| compound | method | Sn-L bond length in the reactant (L = leaving ligand, bound through H) [Å] | overall Wiberg-Mayer bond order between the leaving ligand and the rest of the complex | relaxed force constant of the bond that breaks [N/m] | Σq_Bader over the atoms of the leaving ligand, reactant state [e] | ΔE_elec for dissociation into unrelaxed fragments [kJ/mol] |
|---|---|---|---|---|---|---|
| gas-phase reaction SnH3(OEt) → SnH2(OEt) + H | PBE0-D3(BJ) | 1.711 | 0.92 | 218 | -0.35 | 315 |